Formula; Case; Functional; Remark; ⁷³Ge Fermi contact hyperfine interaction [MHz]; ⁷³Ge axial hyperfine parameter b (defined by A∥ = a + 2b) [MHz]
Ge; Bi-vacancy complex, at the measured lattice, charge -2, spin 1/2, about Cs symmetry, nucleus: Ge with 4 Ge at 2.45 to 2.48 Å, 4.26 Å from the atom with the most spin, mean of 2 alike; HSE06; "probably depends on the cell's size; sensitive to the k-mesh; the isotropic part lacks core polarization"; -6.98; -2.01